According to r2SCAN with HSE06 band edges, the point defect Zr_Y in Ba2C2F3O6Y [Pbcn] (under the most favorable growth conditions for the defect) has a formation energy (charge +1, Fermi level at VBM) of -3.06 eV, a formation energy (charge 0, Fermi level at VBM) of 2.25 eV, a formation energy (charge -1, Fermi level at VBM) of 8.13 eV, a formation energy (charge -2, Fermi level at VBM) of 14.69 eV and a formation energy (charge -3, Fermi level at VBM) of 20.50 eV. At the r2SCAN level, a (001) slab of BaPtSn2Zn [P4/nmm] (top layer Pt, then 2 Sn) shows a work function Φ of 4.9 eV. According to r2SCAN with HSE06 band edges, the point defect Mg_Ga in YGG [Ia-3d] (position 16a, x/a = 0, y/b = 0, z/c = 0) (remark: further charges may be stable) has a no. of unpaired e⁻ (charge 0) of 1 and a no. of unpaired e⁻ (charge -1) of 0.00. At the r2SCAN level, a (011) slab of Ba6F26Mg7 [Immm] (top layer Ba (out of BaF2), then 2 F, from the bulk band edges) shows an EA of -0.2 eV. According to r2SCAN+rVV10, a (100) slab of Ba2S2SnTe2 [P21/m] (top layer Te, then Te and Sn, from the bulk band edges) has an EA of 4.2 eV. According to HSE06, the point defect Se_Zn in BeSe2Zn [I-42d] has a trap level E_t − E_v (-/2-) of 2.43 eV and a trap depth E_c − E_t (-/2-) of 1.18 eV. According to r2SCAN+rVV10 with HSE06 band edges, the point defect Va_As in As3PSn2Zn2 [C2] (position 2a, x/a = 0, y/b = 0.77, z/c = 0) (remark: further charges may be stable) has a trap level E_t − E_v (0/-) of 0.70 eV and a trap depth E_c − E_t (0/-) of 0.27 eV. According to r2SCAN, the neutral point defect Va_As in niobium monoarsenide [P-6m2] (As-rich limit) has a formation energy before relaxation of 4.23 eV and a change in total magnetic moment of 0.0 μ_B.